ordered Ge0.125Si0.875C [R3m] | DFT-r2SCAN | volume 10.6 Å³/atom
ZnAlAsS [Pmn2_1] | DFT-r2SCAN | shear modulus 40 GPa | Young's modulus 101 GPa
tantalum tungsten silicide (Ta7WSi16) [F222], (010)-oriented surface | DFT-r2SCAN | surface energy 2.32 J/m2
actinium iodide (AcI3) [P-6] | r2SCAN+rVV10 | net magnetic moment 0.00 μB/atom
LaTi3VN5 [Pmmn], (001) surface | DFT-r2SCAN | work function 1.90 eV
BaAlC [R-3m] | r2SCAN+rVV10 | formation energy -0.13 eV/atom
MgMn2Rh4Hg2H [I4/mmm] | DFT-r2SCAN | density 10.83 g/cm³ | cohesive energy 3.59 eV/atom | states at Fermi level 0.563 per eV per atom
Li2ZnGeS4 [Pmn2_1], phosphorus dopant on a sulfur site (P_{S}) | the study of a defect (r2SCAN, against HSE06's band edges) | defect's formation energy in mid-gap, under the growth that favours it 1.46 eV